compound & symmetry & system & functional & remark & result \\
\hline
β-FeB$_{4}$O$_{7}$ & - & $\mathrm{Al_{Fe}}$, 1 of 4 replaced & HSE12 & - & theoretical energy gap between occupied and unoccupied states 0.565 eV; net spin magnetization integrated over the cell 11 Bohr magnetons; highest spin magnetic moment among all atomic sites 3.572 Bohr magnetons \\
monoclinic SnSi$_{2}$ & P2/m & $\mathrm{N_{Si}}$ (site 2 of 4), 1 of 16 replaced & HSE06 & doubtful: the moment doesn't fit the electron count, so bands are partly filled on this k-mesh & theoretical energy gap between occupied and unoccupied states 0.000 eV; net spin magnetization integrated over the cell 0.500 Bohr magnetons; highest spin magnetic moment among all atomic sites 0.207 Bohr magnetons \\
stannite Cu$_{2}$ZnGeTe$_{4}$ & - & - & HSE06 & - & theoretical energy gap between occupied and unoccupied states 0.398 eV \\
cubic SrAu$_{4}$Sn & F-43m & - & r²SCAN & - & theoretical energy gap between occupied and unoccupied states 0.000 eV \\
K2Pd3Te4 & Fmmm & Br substituting for Te, 1 in 16 & PBEsol & - & theoretical energy gap between occupied and unoccupied states 0.000 eV \\
In3Al3P5Sb & Pm & Cd substituting for In (next to 3 P and 1 Sb), 1 in 6 & HSE06 & - & theoretical energy gap between occupied and unoccupied states 0.000 eV \\
BeAg2SnSe4 & I-42m & B substituting for Be, 1 in 4 & HSE06 & - & theoretical energy gap between occupied and unoccupied states 0.000 eV \\
Li2Sb & P-62c & - & LDA & - & theoretical energy gap between occupied and unoccupied states 0.000 eV \\
pyrite PtN$_{2}$ & - & $\mathrm{Br_{Pt}}$, 1 of 8 replaced & r²SCAN & - & theoretical energy gap between occupied and unoccupied states 0.000 eV \\
trigonal InGa$_{3}$Se$_{2}$S$_{2}$ & P-3m1 & $\mathrm{v_{In}}^{0}$, 48-atom host supercell & rVV10 & - & theoretical energy gap between occupied and unoccupied states 0.000 eV \\
In4Ga4As3Sb5 & P1 & neutral Ga vacancy (site 2 of 4), 32-atom cell & PBEsol & - & theoretical energy gap between occupied and unoccupied states 0.000 eV \\
monoclinic Cd$_{2}$Hg$_{2}$SeTe$_{3}$ & Pm & $\mathrm{Mn_{Cd}}$ (next to 1 Se and 3 Te), 1 of 8 replaced & r2SCAN+rVV10 & doubtful: the moment doesn't fit the electron count, so bands are partly filled on this k-mesh & theoretical energy gap between occupied and unoccupied states 0.000 eV \\
GeAs$_{2}$ & - & $\mathrm{Ge_{As}}^{0}$ (site 4 of 4) in a sheet, 48-atom host supercell & HISS & - & theoretical energy gap between occupied and unoccupied states 0.884 eV; net spin magnetization integrated over the cell 1 Bohr magnetons; highest spin magnetic moment among all atomic sites 0.277 Bohr magnetons \\
trigonal ordered Ge$_{0.75}$Si$_{0.25}$ & P3m1 & $\mathrm{Bi_{Si}}$ (site 1 of 4), 1 of 12 replaced & HSE06 & - & theoretical energy gap between occupied and unoccupied states 0.000 eV; highest spin magnetic moment among all atomic sites 0.063 Bohr magnetons \\
triclinic Ga$_{3}$AlAsSb$_{3}$ & P1 & $\mathrm{v_{Sb}}^{0}$ (site 2 of 3), 32-atom host supercell & PBEsol & - & theoretical energy gap between occupied and unoccupied states 0.000 eV \\
rhombohedral Y$_{6}$IrO$_{12}$ & R-3 & - & r2SCAN50 & - & theoretical energy gap between occupied and unoccupied states 5.701 eV; highest spin magnetic moment among all atomic sites 1.450 Bohr magnetons \\
TaAs2 & C2/m & Zr substituting for Ta, 6.25% Zr & HSE06 & - & theoretical energy gap between occupied and unoccupied states 0.000 eV \\
orthorhombic Hf$_{3}$Ni$_{4}$As$_{4}$ & Fmm2 & $\mathrm{v_{Hf}}^{0}$ (site 1 of 2), 33-atom host supercell & PBEsol+U & - & theoretical energy gap between occupied and unoccupied states 0.000 eV \\
pyrite-type PbO2 & Pa-3 & Ru substituting for Pb, 1 in 8 & r2SCAN+rVV10 & doubtful: the moment doesn't fit the electron count, so bands are partly filled on this k-mesh & theoretical energy gap between occupied and unoccupied states 0.000 eV \\
cubic BaB$_{6}$ & Pm-3m & $\mathrm{Cl_{B}}$, with 8.33% chlorine & PBEsol & - & theoretical energy gap between occupied and unoccupied states 0.000 eV \\
InGaSb2 & Pm & neutral Sb vacancy (site 2 of 6), 24-atom cell & HSE06 & - & theoretical energy gap between occupied and unoccupied states 0.000 eV \\
monoclinic Mg$_{7}$ReC$_{12}$ & Cm & distant dopant pair & r2SCAN+D3(BJ) & doubtful: the moment doesn't fit the electron count, so bands are partly filled on this k-mesh & theoretical energy gap between occupied and unoccupied states 0.000 eV \\
MnAl5 & P-62m & neutral O interstitial, 36-atom cell & BEEF-vdW & doubtful: the moment doesn't fit the electron count, so bands are partly filled on this k-mesh & theoretical energy gap between occupied and unoccupied states 0.000 eV \\
rhombohedral CsYbS$_{2}$ & R-3m & $\mathrm{As_{S}}$, 1 of 14 replaced & PBE0 & 4f levels left out; 4f moments left out & theoretical energy gap between occupied and unoccupied states 1.603 eV; net spin magnetization integrated over the cell 1 Bohr magnetons; highest spin magnetic moment among all atomic sites 0.335 Bohr magnetons \\
tetragonal HfO$_{2}$ & - & $\mathrm{Fe_{Hf}}$, 1 of 16 replaced & PBEsol & - & theoretical energy gap between occupied and unoccupied states 0.896 eV \\
trigonal RbAg$_{2}$FeV$_{2}$O$_{8}$ & P-3 & neutral vanadium-on-Ag antisite defect, 42-atom host supercell & DD-RSH-CAM & not the ground state & theoretical energy gap between occupied and unoccupied states 2.181 eV; net spin magnetization integrated over the cell 15 Bohr magnetons; highest spin magnetic moment among all atomic sites 4.410 Bohr magnetons \\
K4H4Se2Mo5O23 & C2 & F substituting for O (site 1 of 24), 1 in 46 & DD-PBE0 & - & theoretical energy gap between occupied and unoccupied states 3.756 eV; net spin magnetization integrated over the cell 1 Bohr magnetons; highest spin magnetic moment among all atomic sites 0.510 Bohr magnetons \\
monoclinic Ga$_{6}$AsSb$_{5}$ & C2 & $\mathrm{Si_{Ga}}$ (next to 4 Sb), 1 of 24 replaced & BEEF-vdW & - & theoretical energy gap between occupied and unoccupied states 0.000 eV \\
trigonal In$_{3}$GaP$_{2}$Sb$_{2}$ & P3m1 & - & BLYP & - & theoretical energy gap between occupied and unoccupied states 0.000 eV \\
C40 CrSi$_{2}$ & P6$_{2}$22 & $\mathrm{Co_{Si}}$, 1 of 18 replaced & PBEsol & doubtful: the moment doesn't fit the electron count, so bands are partly filled on this k-mesh & theoretical energy gap between occupied and unoccupied states 0.000 eV \\
monoclinic ordered In$_{0.625}$Al$_{0.375}$Sb & Cm & $\mathrm{Sb_{i}}^{0}$, 48-atom host supercell & HSE06 & - & theoretical energy gap between occupied and unoccupied states 0.000 eV \\
trigonal Mg$_{3}$Ta$_{6}$O$_{11}$ & P-3m1 & $\mathrm{Br_{O}}$ (next to 4 Ta), 1 of 22 replaced & HSE06 & - & theoretical energy gap between occupied and unoccupied states 0.000 eV \\